When the electron-attachment-induced fragmentation of vapor-phase MoO2FCl into MoO2F⁻ and neutral Cl is calculated with B2GP-PLYP-D3(BJ)//ωB97X-D3(BJ) (remark: not checked against measurements), the thermochemical threshold energy at 0 K is 2.23 eV.
When electron-impact cracking of BBr2(SH) gas to BBr(SH)⁺ + Br + 2e⁻ is calculated with B2GP-PLYP-D3(BJ)//ωB97X-D3(BJ) (remark: not checked against measurements), the thermochemical threshold energy at 0 K is 11.25 eV.
When the gas-phase ion-pair formation e⁻ + TaCl5(AsH3) → TaCl4(AsH3)⁺ + Cl⁻ + e⁻ is calculated with PBE0-D3(BJ)//ωB97X-D3(BJ) (remark: not checked against measurements), the thermochemical threshold energy at 0 K is 6.93 eV.
When the gas-phase dissociative ionization e⁻ + RuMe4 → RuMe3 + CH3⁺ + 2 e⁻ is calculated with CCSD(T)//ωB97X-D3(BJ) (remark: not checked against measurements), the thermochemical threshold energy at 0 K is 12.49 eV.
When the gas-phase dissociative ionization e⁻ + GeCl2(OEt) → GeCl2⁺ + OEt + 2 e⁻ is calculated with ωB97M-V//ωB97X-D3(BJ) (remark: not checked against measurements; a structure keeps a stray imaginary mode), the thermochemical threshold energy at 0 K is 11.71 eV.
We ran B2GP-PLYP-D3(BJ)//ωB97X-D3(BJ) on the gas-phase dissociative electron attachment e⁻ + SiFClBr → SiFBr + Cl⁻ (remark: not checked against measurements) and found that its thermochemical threshold energy at 0 K is -0.74 eV.
We ran B2GP-PLYP-D3(BJ)//ωB97X-D3(BJ) on the gas-phase dissociative ionization e⁻ + TaCl3(OMe) → TaCl3 + OCH3⁺ (rearranged) + 2 e⁻ (remark: not checked against measurements; a ground state's spin is unsure) and found that its thermochemical threshold energy at 0 K is 11.80 eV.
When electron-impact cracking of SiClBrI gas to SiClI⁺ + Br + 2e⁻ is calculated with B2GP-PLYP-D3(BJ)//ωB97X-D3(BJ) (remark: not checked against measurements), the thermochemical threshold energy at 0 K is 11.23 eV.
When the gas-phase dissociative electron attachment e⁻ + NiMe2 → NiMe⁻ + CH3 is calculated with PBE0-D3(BJ)//ωB97X-D3(BJ) (remark: not checked against measurements; a ground state's spin is unsure), the thermochemical threshold energy at 0 K is 1.38 eV.
We ran r2SCAN-D4//ωB97X-D3(BJ) on dissociative ionization of gaseous SF5Cl into SF5 + Cl⁺ + 2 e⁻ by electron impact (remark: not checked against measurements) and found that its thermochemical threshold energy at 0 K is 15.36 eV.
We ran B2GP-PLYP-D3(BJ)//ωB97X-D3(BJ) on dissociative ionization of gaseous CoS2 into CoS + S⁺ + 2 e⁻ by electron impact (remark: not checked against measurements; a ground state's spin is unsure) and found that its thermochemical threshold energy at 0 K is 12.81 eV.
When the gas-phase dissociative ionization e⁻ + Hf(NMe2)2 → Hf(NMe2) + NMe2⁺ + 2 e⁻ is calculated with ωB97M-V//ωB97X-D3(BJ) (remark: not checked against measurements; a ground state's spin is unsure; the ion is taken intact, though it has a lower isomer), the thermochemical threshold energy at 0 K is 12.71 eV.